Calculated properties

Within GW (G0W0@r2SCAN), YSc3O6 (P21/m) (start: r²SCAN) is found to have a theoretical band gap of 4.91 eV. The (110) surface of ThAg2Cd (Fm-3m) was studied in the study of adsorption in HSE06+D4 (starting from r2SCAN's structures), where its adsorption energy of CO by HSE06+D4 equals -2.25 eV. Ga₂Ca₃N₄ (I4₁/acd) was studied in HSE06, where its theoretical least direct gap equals 2.79 eV and its theoretical band gap with spin-orbit coupling equals 2.78 eV. Within r2SCAN, CdTi₂ (I4/mmm) is found to have a formation energy of -0.09 eV/atom. Within LDA, the (22-1) surface of Hf5N2 (C2/c) is found to have a work function of 4.14 eV. Within HSE06, La2CoIrO6 (P21/c) is found to have a volume of 12.5 Å³/atom. Ru₂Bi₅O₁₂ (C2/m) (face: (0 0 1)) was studied in r2SCAN, with faces that a learned potential relaxed and DFT didn't, where its formation energy of a 5 nm particle, from slabs that a learned potential relaxed and DFT didn't equals -1.160 eV per atom. Within r2SCAN, ZnCd₈Mg₁₅Te₈Se₁₆(111̄) (P1) is found to have a surface energy of 0.37 J/m2. Within a hydrogen-like model (on r2SCAN's band mass), the point defect Ca(Na) in OsYNaH₆ (F4̄3m) (remark: a hydrogen-like estimate) is found to have a defect's deepest level by HSE06, from the nearer band edge of 0.07 eV and a dopant donor level below the conduction-band bottom, by HSE06 of 0.07 eV. Within r2SCAN, In₈MgBi₈Sr₇Ba₈O₄₈(012̄) (P1) (remark: may be polar) is found to have a surface energy of 1.14 J/m2. Ga₂Ag₂Te₃S (C2) was studied in DD-RSH-CAM with spin-orbit coupling, where its theoretical band gap equals 1.58 eV. 1T-TaS₂ was studied in r2SCAN, where its bulk modulus equals 36 GPa. InAsS3 (Cmc21) was studied in HSE06+D3, where its net magnetic moment equals 0.00 μB/atom. Within r2SCAN+rVV10, W₂Sc₅C₇ (C2/m) is found to have a bulk modulus of 201 GPa. The (001) surface of YMnAl (Imma) was studied in r2SCAN, where its surface energy equals 1.49 J/m2. Within r2SCAN, Al₂Ba₄Te₂S₅(201) (P4/mbm) is found to have a surface energy of 0.57 J/m2. Within r2SCAN+rVV10, GaZnAgS₃ (Cm) is found to have a volume of 20.6 Å³/atom. Hg₃Te₂Se (Imm2) was studied in r2SCAN+rVV10, where its elongation of the equilibrium shape equals 1.22, its flatness of the equilibrium shape equals 1.04, its share of the equilibrium shape on its main form of face equals 52 %, its mean surface energy of the equilibrium shape equals 0.257 J/m², its formation energy of a 5 nm particle equals -0.110 eV per atom and its sphericity of the equilibrium shape equals 0.92. Within r2SCAN, the neutral point defect V(Rh) in GaRh₅Ti₂ (Pbam) (Rh-rich) is found to have a formation energy of 2.18 eV. Within r2SCAN+rVV10, TiHf₂N (P6₃/mmc) is found to have a formation energy of -1.00 eV/atom. Within r2SCAN, Zr₃₂GeTe₃₁ (Cm) (remark: metallic, and in good metals electrons carry most of the heat) is found to have a Debye mean of the sound speeds of 2.85 km/s, a highest sound speed in any direction of 5.12 km/s, a lowest sound speed in any direction of 1.95 km/s, an acoustic impedance of a polycrystal of 33.9 MRayl and a least lattice thermal conductivity at 300 K by Cahill's model of 0.61 W/(m K). RuBiSr₂O₆ (C2/m) was studied in r2SCAN+rVV10, where its net magnetic moment equals 0.00 μB/atom. Within r2SCAN+rVV10, Sn₃KAs₃(001) (Pnma) is found to have an ionization energy of 3.43 eV. The (411) surface of Zr4TaAl3 (I4/mcm) was studied in PBEsol, where its surface energy equals 1.99 J/m2.